Calculated properties

Task: estimate the LDA on r2SCAN+rVV10 geometries result for a free-standing TiO₂(100) thin film (rutile, P42/mnm, 2 cation layers) (bare) (remark: not checked against measurements; the film left that phase as it relaxed, and what it became depends on the search).
Answer: slab energy in excess of the bulk crystal divided by the total area of both surfaces 0.971 J/m2 and magnitude of the vacuum-level step across the film 0.00 eV

Task: estimate the RPBE on r2SCAN geometries result for shear displacement of 1/2[110] across the (001) slip plane in ZrC (zirconium carbide) [No. 225] (remark: not checked against measurements).
Answer: γus (normal relaxation only) 2642 mJ/m²

Q: What does CCSD(T)//ωB97X-D3(BJ) give for e + GaH₂ → H + GaH+ + 2e (dissociative ionization, gas phase) (remark: not checked against measurements)?
A: The thermochemical reaction threshold ΔE(0 K) is 10.13 eV.

Q: What does transition-state theory on rev-vdW-DF2//r2SCAN+rVV10 (no better than guessing on published processes) give for the initial uptake of (2,4-dimethylpentadienyl)(ethylcyclopentadienyl)ruthenium after the inhibitor acetylacetone (enol) (100 Pa; a layer with a one-molecule gap in each cell wherever it stays) on bare TiN(100) compared with a-Si₃N₄ terminated by 4.3 NH₂ and 4.3 NH groups per nm² (precursor at 10 Pa) (remark: this method missed its lab check on sticking probabilities; first steps on ideal surfaces, not a film's selectivity; one patch of a glass that a learned potential made; the limits are for a further step that takes 1 s or no time; the slab has a lower form; this approach missed its lab check on selectivity; uptake on Si3N4 may be too low; uptake on TiN(100) may be too low)?
A: The lower-bound estimate of the decadic logarithm of the uptake-rate ratio of TiN(100) to Si₃N₄ at 150 °C is -53.6 and the upper limit of the common logarithm of the ratio of the uptake rate on the (100) surface of TiN to that on Si₃N₄ at 150 °C is -46.4.

Task: estimate the PBEsol on HSE06 geometries result for a Si dangling bond (backed by three Si, a centre of the Pb family) (charge +1; 1.3 Å into the Si from the interface; nearest its centre are Si at 0.0 Å, Si at 2.3 Å and Si at 2.3 Å) in a stack of SiO₂ on (110) silicon (remark: atoms' shifts narrowly missed their lab check; one small model of the interface).
Answer: change in initial-state O 1s binding energy caused by the defect at one atom 4.1 Å from its centre 0.33 eV and change in initial-state Si 2p binding energy caused by the defect at one atom 4.2 Å from its centre 0.30 eV

Task: estimate the LAK with a full core hole on r2SCAN geometries result for an O atom (of a hydroxyl; neighbours Ga at 2.02 Å (which has 5 O), Zn at 2.07 Å (5 O), In at 2.23 Å (5 O); H at 0.974 Å; 0.97 Å from the defect) at interstitial H (charge +1; as a hydroxyl; nearest metals Zn at 2.6 Å, Ga at 2.7 Å, In at 2.7 Å, Zn at 2.7 Å and Zn at 2.8 Å) in a-InGaZnO₄ cooled at a rate of 270 × 10¹² K/s (1 eV broadening, energy scale calibrated to ZnO's measured peak) (remark: not checked against measurements; a learned potential made the glass).
Answer: absolute height of the 1st of 3 peaks in the oxygen K-edge absorption spectrum 1.19 Mb, O K-edge XANES peak height (absolute cross section, 2nd of 3 peaks) 1.06 Mb and O K-edge XANES intensity at the top of peak 3 of 3 (as a cross section) 0.40 Mb

Q: What does rev-vdW-DF2 give for CH₃C(CH₂)CH₃(a) → CH₃C(CH)CH₃(a) + H(a) on the Si-terminated (101̄2) face of TaSi₂ (remark: this method missed its lab check)?
A: The forward activation barrier from the adsorbed reactant is 0.73 eV and the ETS relative to the gas-phase reactant is -0.20 eV.

Task: estimate the rev-vdW-DF2//r2SCAN+rVV10 result for the reaction Al(NH3)2* + 3 F* → AlF3(NH3)2(g) at the added Al atom (originally bonded to 5 F) on α-AlF₃(011̄2) plus one AlF₃ unit (1.92 nm² cell) (remark: not checked against measurements; a state may be metastable).
Answer: etch product desorption energy 3.15 eV

Task: estimate the r2SCAN+rVV10 result for a free-standing (111) film of 5 cation layers cut from monoclinic (P21/c) Hf0.5Zr0.5O2 (Hf and Zr in alternate planes, with 1 HF taken up on each face per 49 Å² cell) (remark: not checked against measurements).
Answer: (d_1,2 − d_bulk)/d_bulk for cation planes numbered from the surface (mean over both sides of the slab) 0.2 % and (d_2,3 − d_bulk)/d_bulk for cation planes numbered from the surface (mean over both sides of the slab) 0.3 %

Q: What does DFT-r2SCAN give for a Si dangling bond (backed by two Ge and one O) with added O near the interface of HfO2/SiO2 on Si0.75Ge0.25(001) strained to Si (0.4 Å into the Si0.75Ge0.25 from interface 4, the lower (001) face of Si0.75Ge0.25 against SiO2) (remark: one site in one model; shallow levels aren't counted; a lower structure may be missing; the passivant also bonds to other atoms; includes a wider rearrangement of the stack)?
A: The equilibrium defect charge state across the full band gap of Si₀.₇₅Ge₀.₂₅ is -1 e.

Q: What does r2SCAN+rVV10 give for the reaction AcOH → C2H3O2* + H* (by C-H scission; AcOH = acetic acid) on pristine Co(0001) (0.84 nm² cell) (remark: not checked against measurements)?
A: The reaction energy from the separated reactants to the adsorbed products is -0.96 eV.

Task: estimate the DFT-r2SCAN result for F substituting for N (F_N) in c-boron nitride (charge +2).
Answer: off-center displacement of F 0.00 Å

Task: estimate the DFT-HSE06 result for an Al atom (bonded to 4 O at 1.75 to 1.84 Å; 2.3 Å from the defect's centre; 0.7 Å into the amorphous Al2O3 from the interface) at an O vacancy (charge 0; 0.4 Å into the amorphous Al2O3 from the interface) in a stack of Al₂O₃ on InGaZnO₄ (both amorphous) (remark: one small model of the interface; includes a wider rearrangement of the stack).
Answer: ground-state intrinsic atomic orbital charge q_IAO of Al 1.28 e

Q: What does PBE0-D3(BJ)/SMD//B3LYP-D4 with no outer waters and a literature proton hydration energy give for the loss of H⁺ from [Fe(NH₂OH)(H₂O)₅]²⁺ to form [Fe(NH₂OH)(OH)(H₂O)₄]⁺ in aqueous solution (ligand, in any protonation state: hydroxylamine) (remark: the same calculation in ωB97M-V/SMD missed its lab check; the method's mean absolute error on like measurements is 4.1 log units)?
A: The acid dissociation constant (pKa) at 25 °C is 6.9.

Task: estimate the RPBE//rev-vdW-DF2 result for gamma-Rh₂Zn₁₁ (remark: not checked against measurements).
Answer: enthalpy of formation at 298 K (harmonic approximation) -0.239 eV per atom

Task: estimate the DFT-r2SCAN result for an In atom (neighbours O at 2.12, 2.15, 2.15 and 2.26 Å; H at 1.79 Å; nearest metal Ga at 3.08 Å; 1.79 Å from the defect) at an O vacancy holding one H (charge +1; as H on metal; the missing O was bonded to 4 In; nearest metals In at 2.0 Å, In at 2.3 Å, In at 2.6 Å, In at 2.6 Å and In at 3.5 Å) in amorphous In-Ga-Zn oxide (In:Ga:Zn = 4:1:1) (remark: such values missed their lab check, which had only other elements; a learned potential made the glass).
Answer: ¹¹⁵In NQCC (C_Q) 388 MHz and η (EFG) 0.67

Task: estimate the ωB97X-D3(BJ) result for the product complex of the gas-phase ligand exchange Rh(acac)(cod) + Zn(C2H5)2 → Rh(C2H5)(cod) + Zn(C2H5)(acac) (singlet; acac: acetylacetonate, cod: 1,5-cyclooctadiene).
Answer: Mayer bond index of the additional Rh–H bond joining the two reactants 0.12 and Hirshfeld charge of the first reactant fragment -0.11 e

Task: estimate the DFT (LDA) result for Al/F co-substituted anatase TiO₂ with 1 Al on the Ti sublattice and 1 F on the O sublattice per 16 f.u. (lowest arrangement found, stress-free, space group Pm, the ideal anatase cell's axes a ≤ b, single domain at 0 K and fixed strain) (remark: the same calculation in r2SCAN+rVV10 missed its lab check).
Answer: effective k value along b over ±1 MV/cm 46.4, induced dielectric polarization P_ind (E ∥ b, 1 MV/cm) 4.02 μC/cm2 and energy storage density at 1 MV/cm along b 2.00 J/cm³

Q: What does DFT-r2SCAN give for As substituting for Si adjacent to an interstitial H atom (As_Si–Hᵢ) in 4H-silicon carbide (4H polytype, charge 0, Cs symmetry, atom: the defect's H, with 3 Si, 1 As and 3 C as neighbours)?
A: The on-site IFC along the stiffest principal axis (rest of the lattice fixed) is 7.95 eV/Å², the intermediate principal value of the onsite force-constant tensor Φii (all other atoms clamped) is 7.57 eV/Å², the on-site force constant along the softest direction (all other atoms fixed) is 7.29 eV/Å² and the decrease in harmonic zero-point energy on replacing hydrogen with deuterium is 77 meV.

Task: estimate the PBE0-D3(BJ) result for gaseous [Ta(OEt)5]2.
Answer: shortest Ta-O distance, centre to ligand 1.894 Å, r_max(Ta–O), central atom to ligand 2.152 Å, partial charge on the central Ta from IAO population analysis 1.82 e, net atomic charge of the central tantalum atom by Bader partitioning 3.07 e and intramolecular distance between the two central atoms 3.471 Å

Task: estimate the HSE06 (relaxed in HSE06) result for N on O's site in amorphous In-Ga-Zn oxide (In:Ga:Zn = 5:1:6) (at an O site originally bonded to Zn at 1.90 Å, Zn at 1.93 Å, In at 2.09 Å) (remark: a learned potential made the glass; not checked against measurements, and a related check on crystals missed; one site in one model).
Answer: correlation energy U 0.26 eV

Task: estimate the a collision-limit estimate on ωB97M-V//PBE0-D3(BJ) result for the gas-phase reaction [Y(SMe)3]2 → 2 Y(SMe)3 (remark: not checked against measurements).
Answer: maximum possible log10 k∞ at 200 °C, k∞ in s⁻¹ -13.4, maximum possible log10 k∞ at 300 °C, k∞ in s⁻¹ -7.6 and maximum possible log10 k∞ at 400 °C, k∞ in s⁻¹ -3.7

Q: What does r2SCAN+rVV10 give for polar orthorhombic (Pca21) ZrO2 with Ti on 6.25% of the cation sites ((111) film at -2% biaxial strain, one quasi-random Zr30Ti2O64 cell)?
A: The ECN of Ti is 6.2, the average length of bonds to Ti is 2.017 Å, the ECN of Zr is 6.8, the average length of bonds to Zr is 2.130 Å, the ECN of O is 3.4 and the average length of bonds to O is 2.120 Å.

Q: What does B3LYP-D4/C-PCM give for aqueous-phase scission of the indium–antimony bond in In(OH)₂(H₂O)-SbH₂ (a molecular model for InSb) by HCl (3 further explicit waters, etchant at 1 mol/L, its parts already together, a path on which the metal first binds the new group) (remark: this method missed its lab check; the metal has fewer neighbors than in many solids, so may react far more easily than its film; the metal may hold too few waters; ωB97M-V's barriers on metals are below measured ones)?
A: The rise in G at 25 °C evaluated between the same two points as the ωB97M-V barrier is 135.4 kJ/mol.

Task: estimate the binary-encounter-Bethe (BEB) theory on Hartree-Fock orbitals with an ωB97M-V threshold result for gaseous MoH2F (name: fluorodihydridomolybdenum) (remark: not checked against measurements; Hartree-Fock's electronic state may differ from DFT's).
Answer: total electron-impact ionization cross section Q_ion(10 eV) 0.0702 Å², total electron-impact ionization cross section Q_ion(12 eV) 0.238 Å², total electron-impact ionization cross section Q_ion(15 eV) 1.04 Å², total electron-impact ionization cross section Q_ion(20 eV) 2.48 Å², total electron-impact ionization cross section Q_ion(30 eV) 4.50 Å² and total electron-impact ionization cross section Q_ion(50 eV) 6.04 Å²

Q: What does optB88-vdW//rev-vdW-DF2 give for the reaction Nb(CH₃NCH₂)* → Nb* + CH₃NCH₂* on Si-terminated NbSi₂(101̄2) (remark: the same calculation in rev-vdW-DF2 missed its lab check; the surface itself rearranges)?
A: The forward activation barrier from the adsorbed reactant is 1.19 eV.

Task: estimate the PBEsol ΔSCF on r2SCAN+rVV10 geometries result for a C atom (bonded to 3 H, and to Al and 2 Ni of the surface) of intact adsorbed CH3 on bare NiAl (110) substrate (coverage 1.08 per nm²) (remark: its lab check passed, but had no case like this).
Answer: EB(C 1s) (EF = 0, calibrated to one experimental line) 284.18 eV

Task: estimate the B3LYP-D4/C-PCM result for the first transition state in the aqueous cleavage of the Si-Si bond of Si(OH)F-Si on an edge of a ten-atom cage cut from silicon and capped with H, as on a (100) face (a cluster model of silicon) by F⁻ (3 further explicit waters, etchant at 1 mol/L, associative path; at this point: Si-F forms).
Answer: Si–Si distance to the leaving group 2.350 Å, magnitude of the imaginary wavenumber 89 cm-1, bond-forming Si–F distance 2.361 Å and ∠(incoming group···central atom–leaving group) 84 deg

Q: What does r2SCAN+rVV10 give for OH adsorption on fluorinated monoclinic HfO₂(001), bridging F coverage 7.6 nm⁻² (coverage 0.95 per nm², intact) (remark: not checked against measurements; one of several forms of this termination; the surface is metastable, as it has a lower form)?
A: The binding energy to the surface (negative if bound) is -1.39 eV.

Task: estimate the transition-state theory on optB88-vdW//r2SCAN+rVV10 result for the reaction HfCp(NMe2)3 → Hf(C5H5)(NMe2)2* + NMe2* (HfCp(NMe2)3 = (cyclopentadienyl)tris(dimethylamido)hafnium) at a full inhibitor layer of 1-hexyne (bound by BuCCH → C6H9* + ½ H2; 6.1 per nm²) on pristine Cu(111) (1.48 nm² cell, gas at 10 Pa) (remark: not checked against measurements; a surface atom is drawn up, over an unknown barrier; from a constrained structure, not a true saddle; its electronic state is in doubt; the final products' energy is unknown; with estimated vibrations).
Answer: common logarithm of the net per-site reaction rate in s⁻¹ at 150 °C, competition from other reactions ignored -47.1, common logarithm of the net per-site reaction rate in s⁻¹ at 250 °C, competition from other reactions ignored -39.1 and common logarithm of the net per-site reaction rate in s⁻¹ at 350 °C, competition from other reactions ignored -33.7

Task: estimate the ωB97M-V//r2SCAN+rVV10 result for the etch reaction LaCl3(s) + PMe3(g) → LaCl3(PMe3)(g) of bulk LaCl3 [P63/m] (remark: only r2SCAN+rVV10 has a lab check's verdict).
Answer: overall reaction energy per removed atom 2.55 eV

Q: What does ωB97M-V/C-PCM//B3LYP-D4 give for the aqueous cleavage of the Si-O bond of Si(OH)2F-OSi(OH)3 (a cluster model of SiO2) by HF with H3PO4 (3 further explicit waters, etchant at 1 mol/L, its parts already together, associative path) (remark: this method missed its lab check)?
A: The ΔG of the reactant complex vs. separated reactants (25 °C) is 32.4 kJ/mol, the ΔG‡(TS1) vs. separated reactants (Si–F formation + H transfer, 25 °C) is 54.7 kJ/mol, the G_rel of the 1st intermediate (adduct, T = 25 °C, referenced to separated reactants) is 39.9 kJ/mol, the Gibbs free energy of the second transition state (H transfer) relative to the separated reactants at 25 °C is 55.1 kJ/mol, the free energy of intermediate 2 (an adduct) with respect to the isolated reactants at 25 °C is 51.2 kJ/mol and the ΔG of the product complex vs. separated reactants (25 °C) is 12.8 kJ/mol.